DFT results

Compound	System	Theory	Remark	Energy of the transition state relative to the neutral dangling bond alone and H2 in the gas [eV]	Reaction energy from separated reactants to separated products [eV]
threefold-coordinated C adatom in a hollow site, bonded to three Si and carrying a dangling bond, near SiO₂ on the polar faces of 4H-SiC (model 3)	0.5 Å into the amorphous SiO2 from interface 1, the Si face, (0001), of 4H-SiC against SiO2, total charge 0, reaction: C• + H2 → C-H + H	LC-ωPBE	one path at one site in one model; the same calculation in HSE06 missed its lab check	0.62	-0.26